Computed values

* Ge diffusion in bulk hcp Ru: r2SCAN (remark: this method missed its lab check) migration barrier of the pair of substitutional Ge and a vacancy on Ru sites 2.06 eV
* amorphous gallium-zinc oxide (5:1 Ga:Zn), O atom (neighbours Ga at 1.85 Å (which has 5 O), Ga at 1.87 Å (4 O), Ga at 2.02 Å (5 O); 1.45 Å from the defect) at an O vacancy (charge +2; the missing O was bonded to 3 Ga; nearest metals Ga at 1.8 Å, Ga at 2.0 Å, Ga at 2.4 Å, Ga at 3.2 Å and Ga at 3.2 Å), 1 eV broadening, energy scale calibrated to ZnO's measured peak: LAK with a full core hole on r2SCAN geometries (remark: such values missed their lab check; a learned potential made the glass) onset of the O K-edge absorption (where the cross-section reaches 0.25 Mb) 532.48 eV, centroid of the O K-edge absorption (over 528 to 548 eV) 539.01 eV, peak energy of the O K-edge absorption (1st of 5 peaks) 533.9 eV, peak energy of the O K-edge absorption (2nd of 5 peaks) 537.4 eV, peak energy of the O K-edge absorption (3rd of 5 peaks) 540.3 eV, peak energy of the O K-edge absorption (4th of 5 peaks) 542.3 eV